According to HSE03, Al8AsP3Sb4 [R3m] (remark: doubtful: it includes the strain energy of another functional's geometry) has an Al2AsSb–Al2PSb mixing energy (R3m endmembers as reference) of 1.095 meV per atom.
At the DFT (PBE) level, Al6AsP2Sb3 [Cm] (remark: doubtful: it includes the strain energy of another functional's geometry) shows an Al2AsSb–Al2PSb mixing energy (R3m endmembers as reference) of -0.404 meV per atom.
At the PBE+D3(BJ) level, Al8As3PSb4 [R3m] (remark: doubtful: it includes the strain energy of another functional's geometry) shows an Al2AsSb–Al2PSb mixing energy (R3m endmembers as reference) of 1.096 meV per atom.